First-principles data

Crystal & Symmetry & System & Method & Result \\
\hline
W8Cr & I4/mmm & (110) surface, 13.2 Å film & r2SCAN+rVV10 & theoretical E$_{g}$ 0.0 eV \\
InSbSe$_{3}$ & - & V$_{Sb}^{×}$ center in a sheet, 20-atom cell & PBEsol & thickness between the outermost atoms 6.938 Å; avg. 1NN radial relaxation around the defect (+ outward, − inward) -0.215 Å; largest displacement of a host atom 1.519 Å \\
Pt4Au5 & I4/mmm & - & PBEsol & theoretical E$_{g}$ 0.0 eV \\
Ti2Nb & I4/mmm & - & r2SCAN & cell parameter a 3.434 Å; cell parameter along the c axis 8.843 Å; ρ 6.009 g cm⁻³; mean nearest-neighbour (NN) spacing 2.816 Å; shortest interatomic distance 2.816 Å \\